DFT results

amorphous InGaZnO4 with a surface OH density of 6.9 nm⁻², surface Ga atom (bonded to 4 O, and to N of the adsorbate; 0.9 Å below the adsorbate-free surface's top heavy atom) beside intact adsorbed SiH(NMe2)3, adsorbed at a surface density of 0.86 × 10¹⁴ per cm² / HSE06 ΔSCF on r²SCAN+rVV10 geometries (remark: its lab check passed, but had no case like this; one small patch, and a learned potential made the glass; the surface is metastable, as it has a lower form; its calibration, in a metal, may not carry over; at best metastable, as a reacted form is lower) / core-level Ga 2p3/2 binding energy (from the vacuum level of the adsorbate-free surface, calibrated to one measured line): 1122.04 eV
OH-terminated amorphous Al2O3 (7.2 OH nm⁻²), reaction O-H* + SnCl4 → O-SnCl3* + HCl, lateral cell area 1.11 nm², under 10 Pa of gas / transition-state theory on optB88-vdW//r²SCAN+rVV10 (remark: r2SCAN+rVV10 missed its lab check on sticking probabilities; one patch of a glass that a learned potential made; other bonds change too; the products lie above the transition state; the slab has a lower form) / Arrhenius activation energy of the reaction from the adsorbed state (250 °C): 0.55 eV / log10 of the rate constant of the reaction from the adsorbed state in s⁻¹ (250 °C): 6.2 / log10 of the reaction probability per collision (250 °C): -0.1
wurtzite ZnO [P63mc], Fe on Zn's site, in its lowest form at each charge / HSEsol (remark: one charge would lose its carrier to a band; not checked against measurements) / transition level above valence band (+1/0): 2.52 eV / pressure coefficient of the transition level's height above the valence band (+1/0): -4 meV/GPa / pressure coefficient of the transition level's depth below the conduction band (+1/0): 19 meV/GPa [observed: ZnO (P63mc): defect level below the conduction band 0.2 eV (for Fe, donor, Fe on Zn site, E2 level, apparent energy lowered by electric field, DLTS)]
Ru(0001) slab with an ordered (2×2) overlayer of O adatoms in threefold hcp positions (¼ monolayer), C atom (bonded to H and 2 C; one of 3 alike) of intact adsorbed MgCp2, adsorbed at a surface density of 0.99 × 10¹⁴ per cm² / r²SCAN ΔSCF on r²SCAN+rVV10 geometries (remark: not checked against measurements; partly dissociated, with a bond stretched by over 18%) / core-level C 1s binding-energy shift (relative to C bonded to H, 2 C and Mg in gaseous MgCp2, after adding the adsorbate-free surface's work function): -1.07 eV / initial-state part of the C 1s shift (relative to C bonded to H, 2 C and Mg in gaseous MgCp2, after adding the adsorbate-free surface's work function): 1.08 eV / final-state (screening) part of the C 1s shift (relative to C bonded to H, 2 C and Mg in gaseous MgCp2, after adding the adsorbate-free surface's work function): -2.15 eV
Mo(110), with half a layer of O in threefold hollows (2×1), C atom (in C11H13Hf; bonded to 3 H and Hf) of reacted HfCp2Me2 (split into C11H13Hf (on O) and CH3 (on Mo)), coverage 0.89 per nm² / PBEsol ΔSCF on r²SCAN+rVV10 geometries (remark: its lab check passed, but had no case like this; other products may be lower) / core-level C 1s binding energy (from the Fermi level, calibrated to one measured line): 282.79 eV
cyclo[C(CHCH2)CHCHCHCH](ads) → cyclo[C(CCH2)CHCHCHCH](ads) + H(ads) on the Ni-terminated (100) surface of δ-Ni2Si, indexed with b < a < c / harmonic transition-state theory on optB88-vdW//rev-vdW-DF2 (remark: the same calculation in rev-vdW-DF2 missed its lab check on barriers) / log10 of the forward rate constant in s⁻¹ (200 °C): 1.5 / log10 of the forward rate constant in s⁻¹ (300 °C): 3.5 / log10 of the forward rate constant in s⁻¹ (400 °C): 4.9 / log10 of the backward rate constant in s⁻¹ (300 °C, per site at unit coverages): 11.4
gas-phase dissociative electron attachment e⁻ + CH2SiMe3 → CH3Si(CH2)CH3 + CH3⁻, parent molecule: trimethylsilylmethyl radical / CCSD(T)//ωB97X-D3(BJ) (remark: not checked against measurements) / thermochemical threshold energy at 0 K: 2.21 eV
clean Pt(111) surface, reaction RuO4 → RuO3* + O*, lateral cell area 1.07 nm², under 10 Pa of gas / transition-state theory on r²SCAN+rVV10 (remark: this method missed its lab check on sticking probabilities; a structure isn't fully relaxed; its electronic state is in doubt; the product can fall back, so it assumes a further step that takes 1 s) / log10 of the net rate per site in s⁻¹, ignoring competing reactions (150 °C): 0.0 / log10 of the net rate per site in s⁻¹, ignoring competing reactions (250 °C): -0.1 / log10 of the net rate per site in s⁻¹, ignoring competing reactions (350 °C): -0.1 / log10 of the net rate per site in s⁻¹, ignoring competing reactions (450 °C): -0.2
RuAl(110) (clean surface), O atom (bonded to C and Ti, and to Al of the surface; one of 2 alike) of intact adsorbed Ti(OMe)4, adsorbed at a surface density of 1.00 × 10¹⁴ per cm² / RPBE ΔSCF on r²SCAN+rVV10 geometries (remark: its lab check passed, but had no case like this) / core-level O 1s binding energy (from the Fermi level, calibrated to one measured line): 531.23 eV
Ru/Zn(2 ML)/Cu(111) (single adatom, pseudomorphic film) / RPBE (remark: the same calculation in r2SCAN+rVV10 missed its lab check on metal adatoms; the adatom is metastable, as it's lower once it enters or rearranges the surface; functionals disagree on its spin; the added element's arrangement is assumed) / adsorption energy from the free atom (negative if bound): -3.460 eV
gas-phase reaction e + RuF(OH) → Ru(OH) + F⁺ + 2e / ωB97M-V//ωB97X-D3(BJ) (remark: not checked against measurements) / thermochemical threshold energy at 0 K: 22.46 eV
Ru(CO)2(OH2)⁻ + CO channel of dissociative attachment to Ru(CO)3(OH2) in the gas phase / ωB97M-V//ωB97X-D3(BJ) (remark: not checked against measurements) / thermochemical threshold energy at 0 K: 0.80 eV
methylated a-SiO2 slab modeling SiOCH, bearing 2.8 Si-CH3 groups and 1.4 OH groups per nm², imidazole adsorbed, A = 1.45 nm² per cell / transition-state theory on ωB97M-V//r²SCAN+rVV10 (remark: not checked against measurements; one patch of a glass that a learned potential made; the slab may have a lower form) / Arrhenius activation energy of molecular desorption (250 °C): 0.97 eV / log10 of the rate constant of molecular desorption in s⁻¹ (150 °C): 6.0 / log10 of the rate constant of molecular desorption in s⁻¹ (250 °C): 8.2 / log10 of the rate constant of molecular desorption in s⁻¹ (350 °C): 9.7 / log10 of the rate constant of molecular desorption in s⁻¹ (450 °C): 10.7
bixbyite In2O3 [Ia-3, #206], B at the In position, 24d Wyckoff site with 6 oxygen neighbors, average site–O distance 2.19 Å / DD-RSH-CAM (remark: the carriers may be the host's own; a charge may not be stable; the host's gap may be too wide) / transition level above valence band (+2/0): 2.05 eV / transition level below conduction band (+2/0): 1.63 eV
wurtzite AlN with Si on 6.25% of the cation sites and compensating vacancies on 2.08% of the cation sites, (0001) film at -1% biaxial strain, one quasi-random Al44Si3N48 cell / r²SCAN+rVV10 (remark: not checked against measurements) / lattice constant a: 3.064 Å / lattice constant c: 4.992 Å
gas-phase reaction H2O + Si(NH2)4 → NH3 + Si(OH)(NH2)3, second reactant: a molecular model of an amino group; surface modeled: silicon nitride / transition-state theory with Eckart tunneling on CCSD(T)//ωB97X-D3(BJ) (remark: not checked against measurements) / log10 of the rate constant in cm³ molecule⁻¹ s⁻¹ (100 °C, high-pressure limit): -24.7 / log10 of the rate constant in cm³ molecule⁻¹ s⁻¹ (200 °C, high-pressure limit): -22.3 / log10 of the rate constant in cm³ molecule⁻¹ s⁻¹ (300 °C, high-pressure limit): -20.7 / log10 of the rate constant in cm³ molecule⁻¹ s⁻¹ (400 °C, high-pressure limit): -19.6
wurtzite AlN with In on 41.7% of the cation sites, stress-free, one quasi-random Al28In20N48 cell, single domain / DFT (LDA) (remark: not checked against measurements) / piezoelectric constant e33: 1.32 C/m² / piezoelectric constant e31: -0.63 C/m² / piezoelectric constant e15: -0.43 C/m² / piezoelectric constant e31,f of a clamped film: -1.07 C/m²
the reaction acac* → CH3C(CH)O* + CH3CO* on Ir(211), acac: acetylacetonate / harmonic transition-state theory on r²SCAN+rVV10//rev-vdW-DF2 (remark: the same calculation in rev-vdW-DF2 missed its lab check on barriers) / log10 of the forward rate constant in s⁻¹ (200 °C): 6.2 / log10 of the forward rate constant in s⁻¹ (300 °C): 7.4 / log10 of the forward rate constant in s⁻¹ (400 °C): 8.3 / log10 of the backward rate constant in s⁻¹ (300 °C, per site at unit coverages): 0.7
SrNbO3/t-PbZr0.5Ti0.5O3 (P4mm)/SrNbO3 (001) junction with SrO-terminated electrodes at zero bias (short circuit), 17 cation planes thick, ending in (Zr,Ti)O2, ordered alloy, cubic perovskite SrNbO3 strained to fit the film, abrupt single-domain model, at the interface that the polarization points toward / r²SCAN+rVV10 (remark: not checked against measurements) / areal density of contacts from the film's Ti to the electrode's O: 3.1 per nm² / shortest length of contacts from the film's Ti to the electrode's O: 1.92 Å / mean length of contacts from the film's Ti to the electrode's O: 1.92 Å / areal density of contacts from the film's Zr to the electrode's O: 3.1 per nm² / shortest length of contacts from the film's Zr to the electrode's O: 2.05 Å / mean length of contacts from the film's Zr to the electrode's O: 2.05 Å
the (11-25)[1-100] symmetric tilt grain boundary in hcp Re / PBEsol + Landauer transport (remark: the same calculation in r2SCAN missed its lab check) / specific resistance: 0.967 fΩ m² / mean electron reflection probability: 57.6 % / Landauer conductance per area: 0.5960 ×10¹⁵ S/m²
the reaction SiH3Cl* → SiH3* + Cl* on Si-terminated C54-TiSi2(111) precovered with 10.3 Cl per nm², 1.36 nm² cell / r²SCAN+rVV10//rev-vdW-DF2 (remark: not checked against measurements; the surface itself rearranges; the layer rearranges into a lower form than its reference; the layer has a lower arrangement that the search missed; may include a further rebuilding of the surface) / reaction energy (each species adsorbed separately): 0.68 eV
S migration along the fcc Rh Σ11 (113)[1-10] symmetric tilt GB / DFT-PBEsol (remark: the same calculation in r2SCAN missed its lab check) / activation energy including any defect formation (along [1-10]): 2.05 eV / activation energy including any defect formation (along [33-2]): 2.39 eV / activation energy in the easiest direction minus the bulk's: -0.45 eV / activation energy in the easiest direction minus the bulk's, plus the segregation energy: -1.13 eV
orthorhombic (Pca2_1) Hf0.5Zr0.5O2(001) ferroelectric capacitor with Ti-terminated TiN(111) electrodes at zero bias, 8 cation planes thick, ordered alloy, rock-salt TiN strained to fit the film, abrupt single-domain model, polarization counted from cubic fluorite, with 1/2 F added for each outermost cation at its top interface, at the bottom electrode / spin-polarized r²SCAN+rVV10 on geometries relaxed without spin (remark: the same calculation in r2SCAN+rVV10 missed its lab check; sensitive to spin; includes any change in the interface's bonding) / change in the electron barrier on polarization switching (pointing away from the electrode minus toward it): 0.36 eV
HfO2 (polar orthorhombic, Pca2_1) co-doped with La on 6.25% and Y on 6.25% of cation sites, with charge-compensating vacancies on 3.12% of the O sublattice, zero pressure, one Hf28La2Y2O62 SQS / r²SCAN+rVV10 / volume per cation site: 34.17 Å³ / mean polar displacement of the anions from their fluorite sites: 0.228 Å